Simulation summary

crystal & space group & system & method & remark & classical barrier for hole capture at charge state +2 (configuration-coordinate diagram) [eV] & Marcus barrier for hole capture in charge state +2 [eV] \\
\hline
monoclinic HfO2 & P21/c & interstitial Mo, net spin 1 μB at charge +3 and 2 μB at charge +2, in a metastable form at charge +2 & HSE06 & a lower electronic state was found; the host also self-traps holes; such barriers missed their lab check, and real ones can be far lower & 1.33 & 0.53 \\